First-principles data

formula & space group & case & theory & remark & substitution energy [eV] \\
\hline
Zr3TiS8 & - & point defect P_S (next to 1 Ti and 2 Zr) in a sheet, 1 out of 24 & r2SCAN+SOC & doubtful: it includes the strain energy of another functional's geometry & 2.87 \\
theta-MnN & I4/mmm & Cd substituting for Mn, 1 in 16 & r2SCAN+rVV10 & - & 3.13 \\
CoNiCuSi & F-43m & Ir substituting for Co, 1 in 8 & PET-OMat-S (machine-learned potential) & - & -0.01 \\
RhSn & P-3m1 & Co substituting for Rh, 1 in 18 & MACE-MPA-0 (machine-learned potential) & - & 1.01 \\
1T-TiS2 & P-3m1 & Co substituting for Ti, 1 in 9 & vdW-DF-cx & doubtful: it includes the strain energy of another functional's geometry & 3.63 \\
NbReS4 & P-1 & point defect Ta_Nb, 1 out of 6 & r2SCAN+D3(BJ) & doubtful: the cells may differ in a second way, such as a distortion that only some of them made, so their differences needn't come from the stated change & -0.13 \\
Heusler Co2MnGa & Fm-3m & Pd substituting for Mn, 1 in 8 & MACE-MPA-0 (machine-learned potential) & - & 1.05 \\
In3AlPAs3 & Pmm2 & point defect Hg_Al, 1 out of 4 & SG4 & - & 1.54 \\
Ti3IrRh2 & P4/mmm & Hf substituting for Ti (next to 4 Ir, 4 Rh and 4 Ti), 1 in 12 & hybrid DFT (HSE06) & doubtful: it includes the strain energy of another functional's geometry & 0.03 \\
In4Se3S & Imm2 & point defect As_Se (site 1 of 3), 1 out of 12 & MACE-MPA-0+D3(BJ) (machine-learned potential) & - & 1.45 \\
Pt3NiAl4 & P4/mmm & Ag substituting for Pt (14-fold site), 1 in 12 & hybrid DFT (HSE06) & - & 1.69 \\
Rb2MgMnF6 & P4/mmm & Ag substituting for Mg, 1 in 4 & DFT (r2SCAN) & not the ground state & 6.46 \\
PtIn2 & Fm-3m & point defect W_In, 1 out of 16 & MACE-MPA-0 (machine-learned potential) & - & 2.41 \\
BeCu2SiTe4 & I-42m & Pd substituting for Cu, 1 in 8 & MS-B86bl & doubtful: it includes the strain energy of another functional's geometry & 0.07 \\
NbCoAl & I4mm & point defect W_Nb, 1 out of 9 & hybrid DFT (HSE06) & doubtful & 0.74 \\
NiSi2 & Fm-3m & W substituting for Ni, 1 in 16 & hybrid DFT (HSE06) & - & 1.65 \\
HfNb2P & Cmcm & point defect Zr_Hf, 1 out of 6 & r2SCAN+SOC & - & -0.11 \\
HfTiTe4 & P2/m & point defect Ta_Hf, 1 out of 4 & r2SCAN+D3(BJ) & - & 1.84 \\
ThSi2-type yttrium disilicide & I41/amd & point defect Sc_Y, 1 out of 10 & hybrid DFT (HSE06) & doubtful: it includes the strain energy of another functional's geometry & 0.62 \\
In4Al2P3As3 & Pmm2 & point defect S_P (site 2 of 3), 1 out of 6 & r2SCAN+D3(BJ)+SOC & - & 0.36 \\
rhombohedral bismuth & R-3m & point defect Sn_Bi, 1 out of 32 & hybrid DFT (HSE06) & doubtful: it includes the strain energy of another functional's geometry & 0.37 \\
Cu3AsS4 & P-43m & Sb substituting for As, 1 in 4 & DFT (PBEsol) & - & -0.20 \\
CrZnSF5 & P1 & point defect Al_Zn (4-fold site), 1 out of 4 & DFT (r2SCAN) & - & -3.79 \\
Ga2AlN3 & P31m & Si substituting for Ga (site 1 of 2), 1 in 12 & PET-OMat-S (machine-learned potential) & - & -1.01 \\
Cs3MnH5 & I4/mcm & K substituting for Cs (8-fold site), 1 in 12 & DFT (PBEsol) & - & 0.12 \\
Sc2InGaN4 & Pmmm & point defect As_N (next to 2 Ga and 4 Sc), 1 out of 16 & r2SCAN+D3(BJ) & - & 4.56 \\
NbIr & Pmma & point defect Ti_Ir (site 1 of 2), 1 out of 12 & DFT (PBEsol) & - & 1.24 \\
W2MoN3 & P-6m2 & point defect C_N (next to 6 W), 1 out of 12 & DFT (PBEsol) & - & -0.26 \\
Ba2SrRuO6 & I4/m & point defect P_O (6-fold site), 1 out of 24 & DFT (r2SCAN) & not the ground state & 5.35 \\
Ru2Al3 & I4/mmm & point defect Ga_Ru, 1 out of 18 & optB88-vdW & doubtful: it includes the strain energy of another functional's geometry & 1.59 \\
Ta4ZnC2P & P-6m2 & Si substituting for C, 1 in 8 & DFT (r2SCAN) & - & 3.25 \\
Ge13C & I-4m2 & point defect Sb_Ge (site 4 of 7), 1 out of 26 & PET-OMat-S (machine-learned potential) & - & 0.71 \\